BaSrO2 (space group R-3m), (10-14) surface
functional: r2SCAN+rVV10
surface energy σ: 0.61 J m-2

monoclinic Mn₄FeGa (space group C2/m, monoclinic), (101)-oriented surface
functional: r²SCAN
surface energy σ: 1.83 J m-2

cubic Zr₄Ni₂N (space group Fd3̄m, cubic), (211)-oriented surface, spin-paired calculation
functional: r²SCAN
surface energy σ: 2.10 J m-2

cubic TiW₂Re (space group F4̄3m, cubic), (111)-oriented surface
functional: r²SCAN
surface energy σ: 3.51 J m-2